Calculated properties

HSE06 on r2SCAN geometries gives a Ga atom (bonded to 4 O; 2.58 Å from the defect) at an O vacancy holding two H (charge +2; as one H on metal and a hydroxyl; the missing O was bonded to 1 Ga and 3 Zn; nearest metals Zn at 1.8 Å, Zn at 1.9 Å, Zn at 2.7 Å, Ga at 3.1 Å and In at 3.4 Å) in InGaZnO4 with an amorphous structure (remark: such values missed their lab check; a learned potential made the glass) a quadrupole coupling C_Q of ⁷¹Ga of 23.3 MHz. r2SCAN meta-GGA predicts that a Ga atom (bonded to 4 O; 3.94 Å from the defect) at an O vacancy holding one H (charge -1; as H on metal; the missing O was bonded to 2 In and 2 Zn; nearest metals Zn at 2.0 Å, Zn at 2.1 Å, In at 2.1 Å, In at 2.3 Å and In at 3.7 Å) in amorphous In-Ga-Zn-O (In:Ga:Zn = 5:1:6) (remark: such values missed their lab check; a learned potential made the glass; metals trap two of the electrons, and in HSE06 such forms are almost never as stable as charge +1; includes a lasting rearrangement of the glass) has a quadrupole coupling C_Q of ⁷¹Ga of 13.2 MHz and a field-gradient asymmetry η of 0.43. LAK on r2SCAN geometries predicts that a Ga atom (bonded to 4 O; 2.98 Å from the defect) at interstitial H (charge -1; as H on metal; nearest metals Ga at 1.5 Å, Ga at 1.8 Å, Ga at 3.0 Å, Ga at 3.1 Å and Ga at 3.2 Å) in amorphous Ga-Zn oxide (Ga:Zn = 5:1) (remark: such values missed their lab check; a learned potential made the glass; usually not the lowest form at this charge) has a quadrupole coupling C_Q of ⁷¹Ga of 15.6 MHz. LAK on r2SCAN geometries gives a Ga atom (bonded to 5 O at 1.83 to 2.08 Å) in amorphous In-Ga-Zn-O (In:Ga:Zn = 1:3:6) (melt-quench model no. 4, without defects) (remark: such values missed their lab check; a learned potential made the glass) a quadrupole coupling C_Q of ⁷¹Ga of -9.6 MHz. LAK on r2SCAN geometries gives a Ga atom (bonded to 4 O; 3.64 Å from the defect) at interstitial H (charge +1; as a hydroxyl; nearest metals Ga at 2.3 Å, Zn at 2.4 Å, Zn at 2.7 Å, Zn at 2.7 Å and Ga at 3.2 Å) in amorphous In-Ga-Zn-O (In:Ga:Zn = 1:3:2) (remark: such values missed their lab check; a learned potential made the glass) a quadrupole coupling C_Q of ⁷¹Ga of 20.9 MHz. LAK on r2SCAN geometries gives a Ga atom (bonded to 6 O at 1.87 to 2.05 Å) in amorphous In-Ga-Zn-O (In:Ga:Zn = 2:2:1) (melt-quench model no. 5, without defects) (remark: such values missed their lab check; a learned potential made the glass) a quadrupole coupling C_Q of ⁷¹Ga of -17.7 MHz. LAK on r2SCAN geometries predicts that a Ga atom (bonded to 4 O; 2.75 Å from the defect) at interstitial H (charge +1; as a hydroxyl; nearest metals Ga at 2.5 Å, In at 2.5 Å, In at 2.6 Å, Ga at 2.7 Å and In at 2.8 Å) in amorphous In-Ga-Zn-O (In:Ga:Zn = 4:2:3) (remark: such values missed their lab check; a learned potential made the glass) has a quadrupole coupling C_Q of ⁷¹Ga of 11.9 MHz. HSE06 on r2SCAN geometries predicts that a Ga atom (bonded to 4 O at 1.80 to 1.94 Å) in amorphous In-Ga-Zn-O (In:Ga:Zn = 3:1:1) (melt-quench model no. 2, without defects) (remark: such values missed their lab check; a learned potential made the glass) has a quadrupole coupling C_Q of ⁷¹Ga of 25.6 MHz. HSE06 on r2SCAN geometries predicts that a Ga atom (bonded to 4 O at 1.82 to 1.90 Å) (the lower in coupling of 2 such) in Ga2O3 with an amorphous structure (melt-quench model no. 1, without defects) (remark: such values missed their lab check; a learned potential made the glass) has a quadrupole coupling C_Q of ⁷¹Ga of 17.0 MHz. HSE06 on r2SCAN geometries gives a Ga atom (bonded to 4 O; 2.92 Å from the defect) at interstitial H (charge -1; as H on metal; nearest metals Zn at 1.6 Å, Zn at 1.8 Å, Zn at 2.6 Å, Ga at 2.9 Å and Zn at 3.2 Å) in amorphous Ga-Zn oxide (Ga:Zn = 1:5) (remark: such values missed their lab check; a learned potential made the glass; usually not the lowest form at this charge) a quadrupole coupling C_Q of ⁷¹Ga of -17.8 MHz. HSE06 on r2SCAN geometries predicts that a Ga atom (bonded to 4 O; 2.25 Å from the defect) at interstitial H (charge -1; as H on metal; nearest metals Zn at 1.6 Å, Zn at 1.9 Å, Ga at 2.2 Å, Ga at 3.0 Å and Ga at 3.1 Å) in amorphous ternary oxide containing gallium and zinc in a mole ratio of 1 to 1 (remark: such values missed their lab check; a learned potential made the glass; usually not the lowest form at this charge; the sign means little, as η is near 1) has a quadrupole coupling C_Q of ⁷¹Ga of -11.1 MHz. r2SCAN meta-GGA predicts that a Ga atom (bonded to 5 O; 3.53 Å from the defect) at an O vacancy holding one H (charge +1; as H on metal; the missing O was bonded to 2 In and 2 Ga; nearest metals In at 2.0 Å, Ga at 2.3 Å, In at 2.3 Å, Ga at 2.4 Å and In at 2.9 Å) in amorphous In-Ga-Zn-O (In:Ga:Zn = 3:2:1) (remark: such values missed their lab check; a learned potential made the glass) has a quadrupole coupling C_Q of ⁷¹Ga of 19.8 MHz and a field-gradient asymmetry η of 0.71. r2SCAN meta-GGA gives a Ga atom (bonded to 5 O; 3.56 Å from the defect) at interstitial H (charge -1; as H on metal; nearest metals In at 1.8 Å, In at 2.5 Å, In at 2.9 Å, Zn at 3.3 Å and Zn at 3.5 Å) in amorphous In-Ga-Zn-O (In:Ga:Zn = 4:1:1) (remark: such values missed their lab check; a learned potential made the glass; usually not the lowest form at this charge; includes a lasting rearrangement of the glass) a quadrupole coupling C_Q of ⁷¹Ga of 14.6 MHz and a field-gradient asymmetry η of 0.63. r2SCAN meta-GGA gives a Ga atom (bonded to 6 O; 3.43 Å from the defect) at interstitial H (charge -1; as a hydroxyl; nearest metals Ga at 2.4 Å, In at 2.4 Å, Ga at 2.6 Å, Ga at 2.7 Å and Ga at 3.3 Å) in amorphous In-Ga-Zn oxide (In:Ga:Zn = 1:4:1) (remark: such values missed their lab check; a learned potential made the glass; metals trap two of the electrons, and in HSE06 such forms are almost never as stable as charge +1; includes a lasting rearrangement of the glass) a quadrupole coupling C_Q of ⁷¹Ga of 14.1 MHz and a field-gradient asymmetry η of 0.59. HSE06 on r2SCAN geometries predicts that a Ga atom (neighbours O at 1.81, 1.85 and 1.86 Å; H at 1.58 Å; nearest metal Ga at 2.98 Å; 1.58 Å from the defect) at an O vacancy holding one H (charge -1; as H on metal; the missing O was bonded to 2 In and 1 Ga; nearest metals Ga at 1.7 Å, In at 2.3 Å, In at 2.4 Å, Ga at 3.1 Å and In at 3.2 Å) in amorphous In-Ga oxide (In:Ga = 1:1) (remark: such values missed their lab check; a learned potential made the glass; metals trap two of the electrons, and in HSE06 such forms are almost never as stable as charge +1) has a quadrupole coupling C_Q of ⁷¹Ga of -9.2 MHz and a field-gradient asymmetry η of 0.42. HSE06 on r2SCAN geometries gives a Ga atom (bonded to 4 O and 1 H; to 4 O without the defect; 1.83 Å from the defect) at interstitial H (charge -1; as H on metal; nearest metals Ga at 1.7 Å, Ga at 1.8 Å, Ga at 2.3 Å, Ga at 2.8 Å and In at 3.3 Å) in amorphous ternary oxide containing indium and gallium in a mole ratio of 1 to 5 (remark: such values missed their lab check; a learned potential made the glass; usually not the lowest form at this charge) a quadrupole coupling C_Q of ⁷¹Ga of -19.4 MHz. r2SCAN meta-GGA predicts that a Ga atom (bonded to 4 O; 2.95 Å from the defect) at interstitial H (charge -1; as H on metal; nearest metals In at 1.8 Å, Zn at 2.0 Å, In at 2.8 Å, In at 2.9 Å and Ga at 2.9 Å) in amorphous In-Ga-Zn-O (In:Ga:Zn = 2:1:1) (remark: such values missed their lab check; a learned potential made the glass; usually not the lowest form at this charge) has a quadrupole coupling C_Q of ⁷¹Ga of 22.5 MHz and a field-gradient asymmetry η of 0.73. LAK on r2SCAN geometries gives a Ga atom (bonded to 4 O; 3.37 Å from the defect) at an O vacancy holding one H (charge +1; as H on metal; the missing O was bonded to 2 Ga and 1 Zn; nearest metals Ga at 1.8 Å, Zn at 2.2 Å, Ga at 2.8 Å, Ga at 3.1 Å and Ga at 3.3 Å) in amorphous ternary oxide containing gallium and zinc in a mole ratio of 2 to 1 (remark: such values missed their lab check; a learned potential made the glass) a quadrupole coupling C_Q of ⁷¹Ga of -13.2 MHz. LAK on r2SCAN geometries gives a Ga atom (bonded to 4 O; 2.78 Å from the defect) at interstitial H (charge +1; as a hydroxyl; nearest metals Ga at 2.4 Å, Zn at 2.7 Å, In at 2.7 Å, Ga at 2.8 Å and In at 3.0 Å) in amorphous In-Ga-Zn-O (In:Ga:Zn = 1:2:1) (remark: such values missed their lab check; a learned potential made the glass) a quadrupole coupling C_Q of ⁷¹Ga of 14.3 MHz. HSE06 on r2SCAN geometries predicts that a Ga atom (with a share of the trapped electrons; neighbours O at 1.90, 1.92 and 1.94 Å; nearest metal Ga at 2.55 Å; 2.93 Å from the defect) at interstitial H (charge -1; as a hydroxyl; nearest metals Zn at 2.5 Å, Zn at 2.7 Å, Zn at 2.8 Å, Ga at 2.9 Å and Ga at 3.0 Å) in amorphous ternary oxide containing gallium and zinc in a mole ratio of 1 to 2 (remark: such values missed their lab check; a learned potential made the glass; it may ionize in a larger cell; metals trap two of the electrons, and in HSE06 such forms are almost never as stable as charge +1) has a quadrupole coupling C_Q of ⁷¹Ga of -18.6 MHz and a field-gradient asymmetry η of 0.46. LAK on r2SCAN geometries predicts that a Ga atom (neighbours O at 1.94, 1.99, 1.99, 2.11 and 2.13 Å; H at 1.71 Å; nearest metal Ga at 2.87 Å; 1.71 Å from the defect) at an O vacancy holding two H (charge 0; as two H on metals; the missing O was bonded to 2 In and 1 Ga; nearest metals In at 1.8 Å, Ga at 2.1 Å, In at 2.4 Å, Ga at 3.1 Å and Zn at 3.4 Å) in amorphous In-Ga-Zn-O (In:Ga:Zn = 3:1:2) (remark: such values missed their lab check; a learned potential made the glass; includes a lasting rearrangement of the glass; the sign means little, as η is near 1) has a quadrupole coupling C_Q of ⁷¹Ga of 9.5 MHz and a field-gradient asymmetry η of 0.91. r2SCAN meta-GGA gives a Ga atom (bonded to 4 O; 2.89 Å from the defect) at an O vacancy holding one H (charge +1; as H on metal; the missing O was bonded to 1 In and 2 Ga; nearest metals Ga at 1.8 Å, In at 2.2 Å, Ga at 2.9 Å, Ga at 3.4 Å and Ga at 3.6 Å) in amorphous In-Ga-Zn-O (In:Ga:Zn = 2:3:1) (remark: such values missed their lab check; a learned potential made the glass; includes a lasting rearrangement of the glass) a quadrupole coupling C_Q of ⁷¹Ga of -14.0 MHz and a field-gradient asymmetry η of 0.83. r2SCAN meta-GGA gives a Ga atom (bonded to 4 O; to 5 O without the defect; 3.83 Å from the defect) at interstitial H (charge -1; as a hydroxyl; nearest metals Ga at 2.5 Å, In at 2.6 Å, Ga at 2.7 Å, In at 2.7 Å and In at 3.5 Å) in amorphous ternary oxide containing indium and gallium in a mole ratio of 1 to 2 (remark: such values missed their lab check; a learned potential made the glass; metals trap two of the electrons, and in HSE06 such forms are almost never as stable as charge +1; includes a lasting rearrangement of the glass) a quadrupole coupling C_Q of ⁷¹Ga of 32.7 MHz and a field-gradient asymmetry η of 0.78.